Simulation summary

r2SCAN predicts that orthorhombic tungstia (Cmcm) (+3.6% uniaxial strain along [001]) (remark: doubtful) has a harmonic mean of the directional hole effective masses of 1.677 m_e and a strain energy per atom of 21.17 meV per atom.
PBE+D3(BJ) predicts that β-gallium monosulfide (P63/mmc) (on the lattice of GaSe) has an average nearest-neighbor distance ⟨d_NN⟩ of 2.409 Å and a S-site bond length averaged over the 3 nearest neighbours of 2.409 Å.
PBE gives a sheet of HfSSe a theoretical min. direct gap of 1.617 eV.
r2SCAN predicts that orthorhombic titanium tantalum silicide (TiTaSi4) (F222) (-1% biaxial strain in the (010) plane) has a maximum distance from Si to its first-shell neighbors of 3.242 Å and a relative change in the (010) interplanar spacing of 0.295 %.